First-principles data

compound & space group & system & theory & remark & result \\
\hline
interface model of orthorhombic Hf$_{0.5}$Zr$_{0.5}$O$_2$(100) on a-Al$_2$O$_3$ & - & Hf atom (bonded to 7 O at 2.03 to 2.28 Å; 6.4 Å into the orthorhombic Hf0.5Zr0.5O2 from the interface) in a stack & HSE06 ΔSCF & atoms' shifts narrowly missed their lab check; one small model of the interface; the alloy is an ordered stand-in; the frozen core made Hf's shifts 21% too large in test molecules & ΔBE(Hf 4f) vs. the o-Hf$_{0.5}$Zr$_{0.5}$O$_2$ interior mean 0.03 eV \\
HfO$_2$ layer on the (001) surface of silicon & - & Hf atom (bonded to 8 O at 2.00 to 2.73 Å; 2.8 Å from the defect's centre; 2.9 Å into the amorphous HfO2 from the interface) at interstitial H (charge +1; 2.2 Å into the amorphous HfO2 from the interface) in a stack & HSE06 ΔSCF & atoms' shifts narrowly missed their lab check; one small model of the interface; the frozen core made Hf's shifts 21% too large in test molecules & Hf 4f chemical shift from the average binding energy in the bulk-like region of the amorphous HfO$_2$ in the absence of the defect 0.58 eV \\
monoclinic HfO$_2$ & - & interstitial O (O$_\text{i}$), charge +2, atom: Hf with 8 O at 2.04 to 2.27 Å, 2.3 Å from the defect & PBEsol ΔSCF on r2SCAN geometries & such values missed their lab check, which had only other elements; the frozen core may make Hf's shifts 10 to 20% too large & Hf 4f core-level shift relative to the perfect crystal 0.67 eV \\
HfSiO$_4$ & I4$_1$/amd & Y-for-Hf substitution (Y$_\text{Hf}$), charge -1, atom: Hf with 8 O at 2.09 to 2.33 Å, 3.6 Å from the defect & r2SCAN ΔSCF & such values missed their lab check, which had only other elements; the frozen core may make Hf's shifts 10 to 20% too large & Hf 4f core-level shift relative to the perfect crystal -0.33 eV; initial-state contribution to the Hf 4f core-level shift relative to the perfect crystal -0.34 eV; core-hole screening component of the hafnium 4f XPS chemical shift vs. the defect-free crystal 0.01 eV \\
amorphous HfO2 on amorphous Al2O3 & - & Hf atom (bonded to 1 H at 1.98 Å and 6 O at 2.03 to 2.30 Å; bonded to the added H; 5.7 Å into the amorphous HfO2 from the interface) at interstitial H (charge -1; 4.2 Å into the amorphous HfO2 from the interface) in a stack & PBEsol ΔSCF on HSE06 geometries & atoms' shifts narrowly missed their lab check; one small model of the interface; includes a wider rearrangement of the stack; the frozen core made Hf's shifts 21% too large in test molecules & Hf 4f core-level shift relative to the same atom in the defect-free structure -0.23 eV; Hf 4f binding-energy shift excluding final-state screening, vs. the same atom with no defect -0.13 eV; Hf 4f chemical shift due to final-state effects, relative to the same atom in the defect-free system -0.10 eV \\
Ti$_3$AlC(001)/m-HfO$_2$(001)/Ti$_3$AlC(001) stack & - & Hf atom (bonded to 5 O at 1.97 to 2.29 Å and 1 N at 2.75 Å; bonded to the added N; 2.7 Å into the monoclinic HfO2(001) from the electrode's outer plane) at interstitial N (0.4 Å outside the electrode's outer plane) in a stack & r2SCAN ΔSCF & atoms' shifts narrowly missed their lab check; one small model of the interface; the stack's own moments are left out; without the defect, a final state screened by an electron from the metal, up to 1 eV under the poorly screened one; a final state screened by an electron from the metal, up to 1 eV under the poorly screened one; the frozen core made Hf's shifts 21% too large in test molecules & Hf 4f core-level shift relative to the same atom in the defect-free structure 0.29 eV \\
ordered Hf$_{0.5}$Zr$_{0.5}$O$_2$ & Pc & defect pair of a C-for-O substitution and a C-for-O substitution (C$_\text{O}$–C$_\text{O}$), polar orthorhombic phase, Hf and Zr in alternate (001) planes, charge -2, on the O site with 2 Hf at 2.12 to 2.24 Å and 2 Zr at 2.15 to 2.26 Å and the O site with 2 Zr at 2.03 to 2.16 Å and 1 Hf at 2.13 Å, atom: Hf with 5 O at 2.04 to 2.20 Å and 2 C at 2.15 to 2.24 Å, 2.1 Å from the defect & r2SCAN ΔSCF & such values missed their lab check, which had only other elements; the frozen core may make Hf's shifts 10 to 20% too large & Hf 4f core-level shift relative to the perfect crystal -1.55 eV; initial-state contribution to the Hf 4f core-level shift relative to the perfect crystal -1.11 eV; core-hole screening component of the hafnium 4f XPS chemical shift vs. the defect-free crystal -0.44 eV \\
sandwich of non-crystalline HfO$_2$ between TiN(001) slabs (oxygen content raised by 5.2 atoms per nm²) & - & Hf atom (bonded to 7 O at 2.07 to 2.24 Å and 1 N at 2.73 Å; bonded to the added O; 2.6 Å into the amorphous HfO2 from the electrode's outer plane) at interstitial O (1.8 Å into the amorphous HfO2 from the electrode's outer plane) in a stack & r2SCAN ΔSCF & atoms' shifts narrowly missed their lab check; one small model of the interface; the stack has a lower, rebuilt form; includes a wider rearrangement of the stack; atoms move off their sites; the shift's zero is unsure by a few tenths of an eV; the frozen core made Hf's shifts 21% too large in test molecules & ΔE$_B$(Hf 4f) relative to the mean E$_B$ 3 to 5.5 Å from the metal in amorphous HfO$_2$ without the defect -0.23 eV \\